Computed values

compound; symmetry; case; functional; remark; result
BaTiO3 perovskite (1 Al replacing Ti, 1 H interstitial, 8-f.u. cell); -; most stable configuration found, fully relaxed, P1 symmetry, pseudocubic a ≤ b ≤ c; PBEsol; "not checked against measurements; the cell is polar, so this may be a frozen ferroelectric's response; includes local shifts around the defects"; ionic polarization from formal charges 19.9 μC/cm²
alpha-alumina; -; Ca_Al-Zr_Al complex, charge -1, spin 1/2, about C3 symmetry, nucleus: O with 2 Al at 1.81 to 1.82 Å, 1 Zr at 2.14 Å and 1 Ca at 2.29 Å, 2.14 Å from the atom with the most spin, mean of 3 alike; PBEsol on HSE06 geometries; -; "isotropic ¹⁷O hyperfine coupling a -1.62 MHz; axial ¹⁷O hyperfine coupling b (A∥ = a + 2b) -2.95 MHz; quadrupole coupling eQVzz/h of ¹⁷O -3.27 MHz; net spin on the atom (in its Voronoi cell) 0.035 electrons"
HZO; Pc; C_O-N_O complex, polar orthorhombic phase, Hf and Zr in alternate (001) planes, charge 0, spin 1/2, on the O site with 2 Hf and 2 Zr at a mean 2.19 Å and the O site with 2 Hf and 2 Zr at a mean 2.19 Å, about C1 symmetry, nucleus: Hf with 6 O at 2.07 to 2.22 Å and 1 C at 2.38 Å, 2.38 Å from the atom with the most spin; DD-PBE0 on HSE06 geometries; -; net spin on the atom (in its Voronoi cell) 0.058 electrons
boron nitride; F-43m; B_i center, net spin moment: 0 μB for charge +3, 1 μB for charge +2; DD-r2SCAN; one charge is never the lowest (negative U); "transition level above valence band (+3/+2) 3.43 eV; transition level below conduction band (+3/+2) 3.25 eV"
Zr at the Σ13 (431)[-111] symmetric tilt grain boundary in fcc Cu; -; most stable solute configuration, Γ = 1/0.98 atoms/nm²; r2SCAN; -; "shortest Zr-Cu distance from the solute 2.65 Å; Bader charge of the Zr solute 1.61 e; Voronoi volume of the Zr solute 15.2 Å³"
β-silicon nitride; -; Hg_Si center, charge +1, spin 3/2, about C1 symmetry, nucleus: Hg with 4 N at 2.04 to 2.15 Å, part of the defect, 2.13 Å from the atom with the most spin; DD-PBE0 on HSE06 geometries; the ground state is unsure; net spin on the atom (in its Voronoi cell) 0.132 electrons
amorphous 4:1:1 indium-gallium-zinc oxide; -; "In atom (bonded to 5 O; 3.73 Å from the defect) at an O vacancy (charge +2; the missing O was bonded to 4 In; nearest metals In at 2.0 Å, In at 2.3 Å, In at 2.5 Å, In at 2.6 Å and In at 3.1 Å)"; HSE06 on r2SCAN geometries; "such values missed their lab check, which had only other elements; a learned potential made the glass; includes a lasting rearrangement of the glass"; quadrupole coupling C_Q of ¹¹⁵In -82 MHz
P21/c monoclinic phase of Hf0.5Zr0.5O2 with Sr dopants at 3.12% of cation sites and charge-neutralizing O vacancies at 1.56% of sites; -; film constrained in plane to the (111) net of the polar phase, biaxially strained by +2%, own lowest-energy orientation, alloy modeled by one Zr16Hf15SrO63 SQS; HSE06 on r2SCAN+rVV10 geometries; not checked against measurements; energy relative to the polar Pca21 film -2.2 meV per formula unit
the reaction IrO(chd)* → IrO* + chd* on Ir(100); -; chd: 1,3-cyclohexadiene; optB88-vdW//rev-vdW-DF2; "the same calculation in rev-vdW-DF2 missed its lab check; the barrier may be far too high, as the path may not begin at the reactant's lowest pose; DFT didn't follow the whole path; the saddle is mainly another motion than the bond's breaking"; activation barrier from the adsorbed reactant 1.42 eV
anatase-phase TiO2 with 1 Nd substituted for Ti and 1 H inserted interstitially in a cell of 16 formula units; -; lowest-energy configuration located, no residual stress, space group Pm, ideal anatase a ≤ b, single domain, 0 K, constant-strain (clamped) conditions; r2SCAN+rVV10 with PBEsol's Born charges and ε∞; this method missed its lab check; "permittivity between fields of ±1 MV/cm (along b) 50.7; polarization induced by 1 MV/cm (along b) 4.40 μC/cm²; energy density stored at 1 MV/cm (along b) 2.18 J/cm³"
gas-phase ligand exchange between Sc(C2H5)Br2 and Zn(C2H5)2 to form Sc(C2H5)2Br and Zn(C2H5)Br; -; -; collision-limit rate theory on r2SCAN-D4//ωB97X-D3(BJ); "not checked against measurements; no saddle was found, and the real rate may be far lower"; "log10 of an upper bound on the rate constant in cm³ molecule⁻¹ s⁻¹ (100 °C, high-pressure limit) -16.7; log10 of an upper bound on the rate constant in cm³ molecule⁻¹ s⁻¹ (200 °C, high-pressure limit) -15.2; log10 of an upper bound on the rate constant in cm³ molecule⁻¹ s⁻¹ (300 °C, high-pressure limit) -14.2; log10 of an upper bound on the rate constant in cm³ molecule⁻¹ s⁻¹ (400 °C, high-pressure limit) -13.5"
monoclinic zirconia; -; Ga_Zr-Nb_Zr complex, charge -1, spin 1/2, about C1 symmetry, nucleus: Nb with 7 O at 1.99 to 2.28 Å, part of the defect and with the most spin; PBEsol on HSE06 geometries; "transition-metal guests' couplings missed their lab check; much of the isotropic part may be the PAW potential's error; the PAW potential put a test molecule's isotropic part far off; the orbital term is left out, and may be large"; isotropic ⁹³Nb hyperfine coupling a -110 MHz
clean GaP(110); -; reaction Mg (adatom) + Ga (top layer) → Mg (top layer) + Ga (adatom) (an adatom's exchange into the top layer), 1.25 nm² cell; RPBE//r2SCAN+rVV10; not checked against measurements; reaction energy -0.02 eV
tetragonal P4mm KNbO3(001) slab between two Co-terminated CoAl(001) contacts held at the same potential; -; 16 cation planes thick, ending in NbO2 below and KO above, CsCl-type CoAl strained to fit the film, abrupt single-domain model, polarized toward the top interface, reached by spontaneous reversal from the opposite polarity; r2SCAN+rVV10; "not checked against measurements; sensitive to the k-mesh; carriers spilled into the film in r2SCAN+rVV10, so barriers and fields reflect a pinned band edge, not the interface"; electric displacement field in the film's middle 30.0 μC/cm²
amorphous ternary oxide containing indium and zinc in a mole ratio of 5 to 1; -; "Zn atom (bonded to 4 O; 2.55 Å from the defect) at interstitial H (charge -1; as a hydroxyl; nearest metals Zn at 2.5 Å, Zn at 2.7 Å, In at 2.8 Å, In at 2.8 Å and In at 2.9 Å)"; LAK on r2SCAN geometries; "such values missed their lab check; a learned potential made the glass; it may ionize in a larger cell; metals trap two of the electrons, and in HSE06 such forms are almost never as stable as charge +1"; quadrupole coupling C_Q of ⁶⁷Zn -22.1 MHz
gas-phase ion-pair formation e⁻ + MnCp(CO)(NCMe) → Mn(CO)(NCMe)⁺ (rearranged) + Cp⁻ + e⁻; -; NCMe: acetonitrile; ωB97M-V//ωB97X-D3(BJ); "not checked against measurements; a ground state's spin is unsure"; thermochemical threshold energy at 0 K 6.60 eV
amorphous SiO2 with a surface OH density of 4.1 nm⁻²; -; "C atom (in C4H11O2Si; bonded to 3 H and O) of the adsorbed product of the step O-Si(nPr)(OMe)2* + H2O → O-Si(nPr)(OH)(OMe)* + MeOH (earlier: Si(nPr)(OMe)3 binds at O-H and loses OMe as MeOH), θ = 0.69 nm⁻²"; HSE06 ΔSCF on r2SCAN+rVV10 geometries; "not checked against measurements; one small patch, and a learned potential made the glass; the surface is metastable, as it has a lower form; the product may have lower forms"; core-level C 1s binding-energy shift (relative to C bonded to 3 H and O in gaseous Si(nPr)(OMe)3, a mean over 3 such atoms) -0.09 eV
unmodified silver (111); -; ordered monolayer of the thiol C7H8S (R-SH → RS* + ½ H2, R = benzyl), surface density 4.63 molecules per nm², 2 in each cell; BEEF-vdW on rev-vdW-DF2 geometries; not checked against measurements; work function of the uncoated surface 4.65 eV
antiferrodistortive strontium titanate; -; Mg_Ti-V_O complex, charge +1, spin 1/2, on the O site with 4 Sr and 2 Ti at a mean 2.49 Å, about C1 symmetry, nucleus: Sr with 12 O at 2.63 to 2.93 Å, 2.89 Å from the atom with the most spin; PBEsol on HSE06 geometries; "this charge is never the stable one; some of the distortion may be the host's own"; net spin on the atom (in its Voronoi cell) -0.003 electrons
gallium antimonide; F-43m; struck Ga lattice atom, 6.91 eV transferred to an atom coordinated to 4 Sb, single event, 144 atoms per cell, 0 K, initial momentum along [0.34 0.92 -1], 49° off the direction to a bonded atom, Ga lying 4.2 Å downrange at a lateral offset of 1.1 Å; r2SCAN molecular dynamics; -; "distance of the struck atom from its site (at 5.19 fs) 0.23 Å; distance of the struck atom from its site (at 7.79 fs) 0.34 Å; distance of the struck atom from its site (at 13.14 fs) 0.56 Å; distance of the struck atom from its site (at 18.74 fs) 0.78 Å; distance of the struck atom from its site (at 27.8 fs) 1.11 Å; distance of the struck atom from its site (at 40.91 fs) 1.54 Å"
V2AlC; P63/mmc; Cl migration by the interstitial mechanism; PBEsol on rescaled r2SCAN geometries; not checked against measurements; "migration barrier for diffusion in three dimensions (without zero-point energy) 4.60 eV; migration barrier for diffusion in three dimensions (with zero-point energy from r2SCAN) 4.60 eV"
buckled-dimer Si0.5Ge0.5(100)p(2×2) surface without adsorbates; -; "Cl atom (bonded to Ta; Cl-Ta 2.25 Å) of intact adsorbed TaCl5, θ = 0.82 nm⁻²"; r2SCAN ΔSCF on r2SCAN+rVV10 geometries; "its lab check passed, but had no case like this; one random arrangement of the alloy; partly dissociated, with a bond stretched by over 18%; less sure, as electrons probably drifted into a level that the hole pulls down"; core-level Cl 2p3/2 binding energy (from the vacuum level of the adsorbate-free surface, calibrated to one measured line) 204.69 eV
near-interface O interstitial in HfO2/Si(001); -; 7.1 Å into the amorphous HfO2 from interface 2, the lower (001) face of Si against HfO2, bonded to 2 Hf + 1 O at charge 0, bonded to 3 Hf at charge -2; HSE06; "one site in one model; its depth differs with its charge"; "net spin moment (charge state -2) 0.00 μB; length of the O atom's shortest bond, to Hf (charge state -2) 1.934 Å; intrinsic atomic orbital (IAO) charge of the O atom (charge state -2) -0.72 e"
amorphous In-Ga-Zn oxide (In:Ga:Zn = 2:3:1); -; "O atom (neighbours Ga at 1.76 Å (which has 3 O), In at 2.06 Å (6 O), Zn at 2.17 Å (5 O); 3.11 Å from the defect) at an O vacancy (charge +2; the missing O was bonded to 2 In and 2 Ga; nearest metals Ga at 2.4 Å, In at 2.5 Å, Ga at 2.6 Å, In at 2.9 Å and In at 3.6 Å), 1 eV broadening, energy scale calibrated to ZnO's measured peak"; r2SCAN with a full core hole; "not checked against measurements; a learned potential made the glass"; "peak cross-section of the O K-edge absorption (1st of 5 peaks) 0.40 Mb; peak cross-section of the O K-edge absorption (2nd of 5 peaks) 0.74 Mb; peak cross-section of the O K-edge absorption (3rd of 5 peaks) 0.74 Mb; peak cross-section of the O K-edge absorption (4th of 5 peaks) 0.84 Mb; peak cross-section of the O K-edge absorption (5th of 5 peaks) 0.45 Mb"